Simulation summary

RbBiTe2 (space group R-3m, No. 166) by DFT (PBEsol) -> hole conductivity effective mass (directional harmonic mean) 0.803 m0, Hill shear modulus 15.03 GPa, VRH Young's modulus 38.12 GPa, elastic constant C11 49.66 GPa, elastic constant C12 13.71 GPa
cesium hexafluorotitanate(IV) (space group P-3m1, No. 164) by DFT (r2SCAN) -> density ρ 4.277 g/cm^3, mean nearest-neighbor separation 2.159 angstrom, cell parameter a 6.206 angstrom, unit cell dimension c 4.979 angstrom, average of the 6 shortest interatomic distances from the Ti site 1.878 angstrom [experiment: density 4.1 g/cm³, a = 6.15, c = 4.96 Å (hexagonal, X-ray diffraction)]
PdNi2Sn (space group P4/mmm) by AM05 -> theoretical band-gap energy 0.00 eV
ordered Mg0.25Hg0.5Zn0.25Se (space group R3m, No. 160), under uniaxial strain of +2.4% in the [0001] direction, other dimensions fixed by rVV10 -> elastic strain energy 3.775 meV/atom, stress along the uniaxial loading direction (positive for tension) 1.769 GPa
InAlN2 (space group Pmn21), +1.6% uniaxial strain along [010] by DFT (r2SCAN) -> cell parameter a 3.278 angstrom, b lattice parameter 5.955 angstrom, unit cell dimension c 5.255 angstrom, density ρ 5.497 g/cm^3, mean nearest-neighbor separation 1.953 angstrom, minimum distance from N to its nearest neighbors 1.875 angstrom
TiMoCu (space group P4/nmm), +1.5% biaxial strain in the (100) plane, other dimensions held by DFT (r2SCAN) -> electrical resistivity at 300 K 14.2 uOhm cm
ordered ZnS0.2Se0.4Te0.4 (space group R3m, No. 160) by DFT (r2SCAN) -> electron effective mass m* 0.14 m0
Ca2MgNi2 (space group Immm, No. 71) by DFT-LDA -> DOS within ~0.2 eV of EF 0.488 states/eV per atom
antifluorite dilithium telluride (space group Fm-3m, No. 225), (001) biaxial strain, ε = -1% by PBEsol+D3(BJ) (remark: without LO-TO splitting) -> highest optical phonon frequency at Γ 344 cm^-1
CaAg3Ge (space group P4mm, No. 99) by r2SCAN+D3(BJ)-ATM -> theoretical band-gap energy 0.00 eV
dicalcium germanate (space group Fddd, No. 70) by DFT (PBEsol) -> vt (polycrystal) 3.400 km/s, Debye temperature from elastic constants 471.8 K
Ca2CdO3 (space group Immm, No. 71) by mTASK -> electron effective mass m* 0.41 m0
Al2NP (space group P3m1, No. 156) by DFT (PBEsol) -> Hill shear modulus 55.51 GPa, VRH Young's modulus 143.8 GPa, elastic constant C11 185.8 GPa, elastic constant C12 79.28 GPa, elastic constant C13 70.06 GPa, elastic constant C33 248.5 GPa
HgSb2F8 (space group C2/m) by DFT-LDA -> electron effective mass m* 1.55 m0
Mg3Ir2Ag (space group P4/mmm) by rev-vdW-DF2 -> DOS within ~0.4 eV of EF 0.412 states/eV per atom
Ge9Sn5 (space group R3m, No. 160) by r2SCAN+rVV10 -> DOS within ~0.4 eV of EF 0.054 states/eV per atom
SnPbS2 (space group P-3m1, No. 164) by DFT (r2SCAN) -> mean atomic volume 26.0 Å³/atom
Hf3SiO8 (space group Immm) by DFT (PBEsol) -> formation energy per atom -3.33 eV per atom
ordered Mg0.25Cd0.25Hg0.5S (space group Pm, No. 6) by DFT (r2SCAN) -> lowest zone-center optical phonon frequency (negative if imaginary) 23.03 cm^-1
KNa2LaI6 (space group R3, No. 146), +1.5% (0001) biaxial strain, out-of-plane dimension fixed by DFT (r2SCAN) -> lowest zone-center optical phonon frequency (negative if imaginary) 31.55 cm^-1, ⟨ε∞⟩ 3.165, mean long-wavelength refractive index 1.779, ne − no -0.001
Ga3B4P7 (space group I-4m2, No. 119), at a pressure of 3 GPa by hybrid DFT (HSE06) -> theoretical direct band gap 1.048 eV
Sc3Pb2 (space group R-3m, No. 166) by hybrid DFT (HSE06) -> lowest zone-center optical phonon frequency (negative if imaginary) 12.54 cm^-1
TaNb3Au6 (space group Amm2) by PET-OMAD-S (machine-learned potential) -> formation energy per atom -0.16 eV per atom
MgHg3S2Se2 (space group R-3m), on the lattice of MgPb3S2Se2 by hybrid DFT (HSE06) -> DOS within ~0.2 eV of EF 0.308 states/eV per atom
CsLi2SeCl (space group I4mm, No. 107) by PET-OMAD-S (machine-learned potential) -> elastic constant C44 8.29 GPa, Poisson's ratio (Voigt–Reuss–Hill average) 0.214, polycrystalline longitudinal sound velocity 3.194 km/s, vt (polycrystal) 1.927 km/s, Debye temperature from elastic constants 217.2 K
CaPbZr2O6 (space group Imm2, No. 44) by SevenNet-l3i5 (machine-learned potential) -> formation energy per atom -2.82 eV per atom
Sr2Ru4Si2AsP (space group Amm2), -2% uniaxial strain along [010] by r2SCAN+D3(BJ) -> DOS within ~0.2 eV of EF 0.447 states/eV per atom, elastic strain energy 5.890 meV/atom, stress along the uniaxial loading direction (positive for tension) -5.300 GPa
chalcopyrite copper aluminium ditelluride, (100) biaxial strain, ε = +3% by r2SCAN0 -> theoretical direct band gap 2.966 eV, elastic strain energy 10.60 meV/atom, average in-plane stress (σxx + σyy)/2 (tensile > 0) 2.075 GPa [experiment: unstrained CuAlTe2 (chalcopyrite, I-42d): band gap 2.06 eV (300 K)]
In2AlGa3As4P2 (space group Cm, No. 8) by DFT (r2SCAN) -> mean atomic volume 23.8 Å³/atom
Hg3SSe2 (space group P3m1, No. 156) by DFT (PBEsol) -> formation energy per atom -0.20 eV per atom
bismuth orthoniobate (space group I41/a, No. 88) by PET-MAD-S 1.6 (machine-learned potential) (remark: doubtful: the cell is unstable against strain in DFT) -> elastic constant C11 182.4 GPa, elastic constant C12 121.0 GPa, elastic constant C13 62.18 GPa, elastic constant C33 156.6 GPa, elastic constant C44 23.71 GPa
CaHN (space group Pnma, No. 62) by DFT (r2SCAN) -> hole conductivity effective mass (directional harmonic mean) 0.669 m0